First-principles data

formula; symmetry; theory; remark; volume [Å³ per atom]
Au2 Co1 O2 S2 Sr2; I4/mmm; DFT-HSE06; doubtful; 17.2